DFT results

one additional O atom incorporated in an amorphous Ti47N33O20 matrix, one cell, maximum saddle on the easiest long-range path, surrounding Ti at 1.93, 2.00, 2.08, 2.15 Å, zero-point energy excluded | RPBE on rescaled r²SCAN geometries (remark: not checked against measurements; an unconverged hop may be higher; exchange with the host's own atoms wasn't searched, and may be easier; for H in metallic glasses such barriers are mostly above the measured ones; a learned potential made the glass) | activation energy of permeation (per atom, from triplet O2 gas): -1.44 eV
one additional B atom incorporated in an amorphous Ti42Si8N50 matrix, in one cell, at the highest saddle of the easiest endless path, with nearby atoms N 1.50, N 1.52, Ti 2.13, Ti 2.13, Ti 2.27, Ti 2.34, Ti 2.47, Ti 2.65 Å away, without zero-point energy | PBEsol on rescaled r²SCAN geometries (remark: not checked against measurements; for H in metallic glasses such barriers are mostly above the measured ones; a learned potential made the glass) | activation energy of permeation (per atom, from α-rhombohedral B): 2.42 eV
one additional C atom incorporated in an amorphous WN matrix, one cell, TS of the lowest-barrier percolation pathway, neighbors N–1.81 Å, W–2.02/2.06/2.08/2.14/2.28 Å, ZPE neglected | RPBE on rescaled r²SCAN geometries (remark: not checked against measurements; an unconverged hop may be higher; for H in metallic glasses such barriers are mostly above the measured ones; a learned potential made the glass) | activation energy of permeation (per atom, from diamond): 3.31 eV
one additional He atom incorporated in an amorphous TiN matrix, one cell, maximum saddle on the easiest long-range path, surrounding Ti at 1.86, 1.91, 2.22, 2.27 Å, zero-point energy excluded | r2SCAN (remark: not checked against measurements; for H in metallic glasses such barriers are mostly above the measured ones; a learned potential made the glass) | activation energy of permeation (per atom, from He gas): 3.31 eV | activation energy of diffusion: 2.15 eV
an extra H atom in amorphous Ru70Ta30, mean over cells, without zero-point energy | RPBE on rescaled r²SCAN geometries (remark: the same calculation in r2SCAN missed its lab check on diffusion barriers; for H in metallic glasses such barriers are mostly above the measured ones; a learned potential made the glass) | activation energy of permeation (per atom, from H2 gas): 0.47 eV | activation energy of diffusion: 0.51 eV
one additional C atom incorporated in an amorphous TaC matrix, not ZPE-corrected, mean across cells | r2SCAN (remark: not checked against measurements; a cell of the glass isn't fully settled; the settled glass's own saddles weren't calculated, which makes the barrier unsure; the chain of hops may not join up in DFT; exchange with the host's own atoms wasn't searched, and may be easier; for H in metallic glasses such barriers are mostly above the measured ones; a learned potential made the glass) | activation energy of permeation (per atom, from diamond): 2.82 eV
one additional C atom incorporated in an amorphous W4N matrix, in one cell, at the highest saddle of the easiest endless path, with nearby atoms W 1.93, W 1.98, W 2.18, W 2.23, W 2.36 Å away, without zero-point energy | RPBE on rescaled r²SCAN geometries (remark: not checked against measurements; for H in metallic glasses such barriers are mostly above the measured ones; a learned potential made the glass) | activation energy of permeation (per atom, from diamond): 1.72 eV | activation energy of diffusion: 2.74 eV
one additional Ar atom incorporated in an amorphous Ta36Si14N50 matrix, in one cell, at the highest saddle of the easiest endless path, with nearby atoms N 2.44, N 2.45, Ta 2.48, Ta 2.55, Si 2.59, N 2.63, Si 2.67, N 2.74, N 2.76, Ta 2.95, Ta 3.01 Å away, without zero-point energy | RPBE on rescaled r²SCAN geometries (remark: not checked against measurements; one hop may have a higher saddle; for H in metallic glasses such barriers are mostly above the measured ones; a learned potential made the glass) | activation energy of permeation (per atom, from Ar gas): 7.94 eV | activation energy of diffusion: 4.31 eV
one additional O atom incorporated in an amorphous Ru50Zr50 matrix, single cell, highest saddle of the easiest percolating path, neighbours Zr 2.04, Zr 2.04, Ru 2.06 Å, no ZPE | r2SCAN (remark: not checked against measurements; for H in metallic glasses such barriers are mostly above the measured ones; a learned potential made the glass) | activation energy of permeation (per atom, from triplet O2 gas): -2.87 eV
one additional S atom incorporated in an amorphous Ti35Si22N43 matrix, in one cell, at the highest saddle of the easiest endless path, with nearby atoms Ti 2.29, Ti 2.30, Si 2.39, Ti 2.46, Si 2.59 Å away, without zero-point energy | RPBE on rescaled r²SCAN geometries (remark: not checked against measurements; for H in metallic glasses such barriers are mostly above the measured ones; a learned potential made the glass) | activation energy of permeation (per atom, from triplet S2 gas): 0.97 eV
one additional C atom incorporated in an amorphous Ir45Ta55 matrix, one supercell, rate-limiting saddle of the lowest-barrier percolating path, Ir at 1.99 Å and Ta at 2.06 and 2.12 Å nearby, without ZPE | PBEsol on rescaled r²SCAN geometries (remark: not checked against measurements; for H in metallic glasses such barriers are mostly above the measured ones; a learned potential made the glass) | activation energy of permeation (per atom, from diamond): 1.38 eV | activation energy of diffusion: 2.97 eV
an extra O atom in amorphous NbN, in one cell, at the highest saddle of the easiest endless path, with nearby atoms Nb 2.16, Nb 2.19, Nb 2.23, N 2.42, Nb 2.51, Nb 2.62, Nb 2.70 Å away, without zero-point energy | PBEsol on rescaled r²SCAN geometries (remark: not checked against measurements; for H in metallic glasses such barriers are mostly above the measured ones; a learned potential made the glass) | activation energy of permeation (per atom, from triplet O2 gas): -1.22 eV | activation energy of diffusion: 2.90 eV